{"compound": "Y₄Ti₃O₁₂", "space_group": "#2", "system": "electrons", "method": "HSE06+SOC", "remark": "The electrons are so heavy that they may hop rather than move in bands, which the calculation assumes", "S (900 K, doping 1e+18 cm⁻³) [μV/K]": -782, "S (900 K, doping 1e+19 cm⁻³) [μV/K]": -583, "S (900 K, doping 1e+20 cm⁻³) [μV/K]": -384, "S (900 K, doping 1e+21 cm⁻³) [μV/K]": -184}
{"compound": "MoN₂ (molybdenum dinitride)", "space_group": "#194", "method": "DFT (r2SCAN)", "average on-site harmonic force constant for molybdenum [N/m]": 617, "average on-site harmonic force constant for nitrogen [N/m]": 404}
{"compound": "BeTe (beryllium telluride)", "space_group": "#166", "system": "temp. 300 K", "method": "r2SCAN+rVV10", "Λ_median of heat-carrying phonons [nm]": 68, "median heat-carrier speed [km s⁻¹]": 2.4, "median lifetime of the phonons responsible for heat conduction [ps]": 28}
{"compound": "RbNdS₂", "space_group": "#166", "method": "r2SCAN+rVV10", "one-dimensional rms displacement of Rb atoms at 0 K [Å]": 0.051, "one-dimensional rms displacement of Nd atoms at 0 K [Å]": 0.036, "one-dimensional rms displacement of S atoms at 0 K [Å]": 0.053}
{"compound": "Sr3Ga2N4", "space_group": "C2/c", "system": "holes", "method": "HSE06+SOC", "S (600 K, doping 1e+18 cm⁻³) [μV/K]": 628, "S (600 K, doping 1e+19 cm⁻³) [μV/K]": 431, "S (600 K, doping 1e+20 cm⁻³) [μV/K]": 242, "S (600 K, doping 1e+21 cm⁻³) [μV/K]": 98}
{"compound": "MgCrBO₄", "space_group": "#62", "method": "r2SCAN+U and HSE06", "static ε_r": 7.8}
{"compound": "La2Ni2In", "space_group": "P4/mbm", "system": "In 3d core level, reference: indium, in space group 139", "method": "DFT (r2SCAN)", "binding energy with respect to E_F [eV]": 443.30, "core-level binding energy shift [eV]": -0.60, "initial-state contribution to the binding energy shift [eV]": -0.46, "screening contribution to the core-level shift [eV]": -0.14}
{"compound": "Zn(NH₃)CO₃", "space_group": "#33", "method": "r2SCAN and r2SCAN+rVV10", "remark": "signs depend on the cell's orientation", "linear electro-optic coefficient r42 [pm/V]": -2.09, "linear electro-optic coefficient r33 [pm/V]": -1.88, "linear electro-optic coefficient r23 [pm/V]": -0.98, "linear electro-optic coefficient r13 [pm/V]": 0.47, "linear electro-optic coefficient r51 [pm/V]": -0.03}